PBEsol predicts that a (110) slab of Cs<sub>2</sub>NaTiBr<sub>6</sub> (≈8 Å thick, Br → I substitution at the outermost Br sites) has a largest spin moment on one atom of 0.902 μB.
r2SCAN+rVV10 predicts that the (001) facet of pseudobrookite-type FeTi<sub>2</sub>O<sub>5</sub> (thickness t = 15.0 Å) has a largest spin moment on one atom of 3.553 μB.
PBEsol+U gives Li2NiO2 (P-3m1) a largest spin moment on one atom of 1.692 μB.
r2SCAN+D3(BJ) predicts that the N<sub>O</sub> defect (6-fold site) in hexagonal Y<sub>2</sub>O<sub>3</sub> (P-3m1, #164) (1/18 substitution) (remark: doubtful: differences from other cells or methods may come from unequal k-meshes, smearings or other settings) has a largest spin moment on one atom of 0.808 μB.
HSEsol gives the (010) surface of Sr2UCu2S5 (C2/m) (7.8 Å film) a largest spin moment on one atom of 2.375 μB.
MS0 predicts that the Rh<sub>Pb</sub> defect in beta-PbO<sub>2</sub> (1/8 substitution) has a largest spin moment on one atom of 0.689 μB.
HISS predicts that a sheet of MnNi2S6 (C2/m) (1 layer) has a largest spin moment on one atom of 3.452 μB.
HSE06 predicts that the (010) facet of CoCu<sub>7</sub> (P2<sub>1</sub>/m, #11) (thickness t = 5.0 Å) (remark: doubtful: the result may have an error that comes from the set-up or the analysis) has a largest spin moment on one atom of 2.005 μB.